Crystal  Functional  Result
ballistically displaced Cd in GaP subjected to −2.2% strain  DFT-PBEsol  energy of the Frenkel pair 4.32 eV
ballistically displaced Cd in AlP subjected to +1.5% strain  DFT-PBEsol  energy of the Frenkel pair 4.74 eV
ballistically displaced Zn in GaN subjected to +0.5% strain  DFT-PBEsol  energy of the Frenkel pair 7.90 eV; pair's relaxation volume 12.8 Å³
Cd knocked out of GaN at −2.5% strain  DFT-PBEsol  energy of the Frenkel pair 10.6 eV; pair's relaxation volume 13.4 Å³
ballistically displaced Tl in GaAs subjected to −1.72% strain  DFT-PBEsol  energy of the Frenkel pair 4.78 eV; pair's relaxation volume -6.88 Å³
ballistically displaced Tl in InSb subjected to −0.9% strain  DFT-PBEsol  energy of the Frenkel pair 2.17 eV
ballistically displaced Tl in GaSb subjected to +0.3% strain  DFT-PBEsol  energy of the Frenkel pair 2.97 eV